Calculated properties

rigid-ion Morse (force field) run on Ca2BaSiO5 (P-42m) (remark: doubtful: the cell and its end members may not have kept one structure) finished: mixing enthalpy with respect to P-43m Ba3SiO5 and P-43m Ca3SiO5 = 67.08 meV atom⁻¹